Calculated properties

Crystal	Case	Method	Remark	Result
amorphous mixed oxide of indium, gallium and zinc in the atomic proportions 10:1:1	O atom (bonded to 3 In and 1 Zn at 2.01 to 2.26 Å), defect-free, quenched sample 4	LAK on r2SCAN geometries	such values missed their lab check; a learned potential made the glass	oxygen-17 quadrupolar coupling C_Q -2.65 MHz
C2H2* → 2 CH* on Si-terminated CoSi2(111)	-	harmonic transition-state theory on RPBE//rev-vdW-DF2	the saddle has no imaginary mode on a rigid slab	log10(k_f/s⁻¹) at 200 °C -7.1; log10(k_f/s⁻¹) at 300 °C -3.5; log10(k_f/s⁻¹) at 400 °C -1.0; common logarithm of the rate constant of the back reaction in s⁻¹ per site, at 300 °C and unit coverages 13.1; log10 of the reactive sticking probability at 300 °C -5.3
single Ru adatom on the W(110) surface whose outermost layer is one-quarter Ti	-	r2SCAN+rVV10	the added element's arrangement is assumed	nearest-neighbor W distance at the lowest-energy site 2.40 Å; height above the topmost atom of the clean surface at the most stable adsorption site 1.69 Å; net atomic charge from Bader analysis at the most stable site -0.76 e; adatom spin moment magnitude (Hirshfeld) at the preferred adsorption site 0.00 μB
reaction Ru(EtCp)(dmpd)* → Ru(cyclo[C(CH2CH3)CCHCHCH])(dmpd)* + H* on Ru(10-15)	dmpd: 2,4-dimethylpentadienyl	rev-vdW-DF2	this method puts whole depositions too far uphill	reaction energy with each species adsorbed separately -1.60 eV